First-principles data

MoNbS₆W in Cm was studied in PET-OMat-S (machine-learned potential) (remark: doubtful: it includes the strain energy of another functional's geometry), where its heat of formation equals -0.89 eV/atom.

CNNbTi in P4/mmm was studied in GGA-PBE, where its lattice constant a equals 3.101 Å, its lattice constant c equals 4.365 Å, its crystallographic density D_x equals 6.597 g/cc, its mean NN distance equals 2.183 Å and its shortest interatomic contact equals 2.183 Å.

Within GGA-PBE, a (110) slab of CNTi₂ in P4/mmm (d_slab = 4.2 Å) is found to have a work function Φ of 3.23 eV.

Within PET-OMat-S (machine-learned potential), GeSnTe₂ in Cm is found to have a cell volume per atom of 30.8 Å^3/atom.

Ni substituting for Si in Ti3Co3GeSi2 in P31m (1 in 6) was studied in RPBE (remark: doubtful: the average over energy may be far from the value at the Fermi level itself, and can even change the other way), where its DOS within ~0.4 eV of E_F equals 0.749 states/eV per atom.

Se at the P position (8-fold site) in P₂W in C2/m (substitution level 1/24) was studied in r²SCAN, where its lattice constant a equals 8.505 Å, its cell parameter along the b axis equals 3.208 Å, its lattice constant c equals 7.490 Å, its doped-site bond distance d_avg, averaged over the 8 nearest neighbours equals 2.702 Å and its relative change in mean atomic volume equals 0.950 %.

Within GGA-PBEsol, a (110) slab of FeW₃ in Fm-3m (d_slab = 6.5 Å) is found to have a work function Φ of 4.88 eV.

Within SevenNet-l3i5 (machine-learned potential), the (010) surface of Te2GeO6 in P21/c (6.9 Å film) is found to have a surface energy σ of 0.43 J m⁻².

A (11-20) slab of CaSSrTe in R3m (d_slab = 6.6 Å) was studied in GGA-PBE, where its mean NN distance equals 2.910 Å, its separation of the film's two opposite outermost atomic planes equals 4.934 Å and its shortest interatomic contact equals 2.755 Å.

A nanosheet of Ge₂SeTe in P2₁/m (1L) was studied in vdW-DF-cx, where its electron affinity (EA) equals 3.72 eV.

Within HSE06@PBE, a nanosheet of S₂Se₄Sn₃ in Cm (1L) (remark: doubtful) is found to have an electron affinity (EA) of 4.93 eV.

Within DFT-LDA, a neutral As vacancy (next to 3 Al and 1 In) in In2AlAs3 in P3m1 (24-atom cell) (remark: doubtful: the moment doesn't fit the electron count, so bands are partly filled on this k-mesh) is found to have a net spin magnetisation per cell of 0.686 μB and a maximum local spin moment of 0.124 μB.